First-principles data

* BaMg<sub>2</sub>AuAg (space group No. 107), point defect Y<sub>Ba</sub>, 1-in-5 replacement: SG4 (remark: doubtful: it includes the strain energy of another functional's geometry) substitution energy 0.15 eV
* Cs2CdS2 (space group Ibam), Br substituting for S, 1 in 12: r²SCAN+D3(BJ)-ATM net spin moment of the cell 1 μB, largest spin moment on one atom 0.184 μB